ωB97M-V/C-PCM//B3LYP-D4 gives the aqueous cleavage of the Si-H bond of Si(OH)-H on an edge of a ten-atom cage cut from silicon and capped with H, as on a (100) face (a cluster model of silicon) by HF (3 additional explicit water molecules, 1 M etchant, associative pathway, not the lowest path found) (remark: this method missed its lab check) a Gibbs free energy barrier at 25 °C (largest rise from the reactants or any preceding minimum) of 85.4 kJ mol⁻¹.